Computed values

1. aminated monoclinic HfO2(001), with 3.8 bridging NH2 and 3.8 bridging OH per nm², reaction N-H* + Hf(NMe2)4 → N-Hf(NMe2)3* + HNMe2 (first ligand exchange), 1.06 nm² cell: r2SCAN+rVV10 transition-state Bader charge of the reacting H atom 0.47 e, transition-state Bader charge of the reacting Hf atom 2.50 e
2. β-Si3N4(0001) surface with 6.0 NH2/nm² and 6.0 NH/nm², reaction N-H* + Ti(OiPr)4 → N-Ti(OiPr)3* + iPrOH (first ligand exchange), 1.50 nm² cell: r2SCAN+rVV10 transition-state Bader charge of the reacting H atom 0.56 e, transition-state Bader charge of the reacting Ti atom 2.26 e, transition-state Bader charge of the reacting O atom -1.21 e
3. amorphous SiO2 with 4.1 OH/nm², reaction O-H* + HfCp(OMe)3 → O-Hf(C5H5)(OMe)2* + MeOH (HfCp(OMe)3 = (cyclopentadienyl)trimethoxohafnium) at a full inhibitor layer of acetic acid (bound by AcOH + OH* → C2H3O2* + H2O; 3.4 per nm²), less one molecule per cell,, 1.45 nm² cell: r2SCAN+rVV10 (remark: one patch of a glass that a learned potential made; the slab has a lower form) transition-state Bader charge of the reacting H atom 0.65 e, transition-state Bader charge of the reacting Hf atom 2.55 e